DFT results

Formula  Space group  Functional  Volume [Å³ per atom]
In₂AlAs₃  P3m1  r2SCAN+rVV10  26.2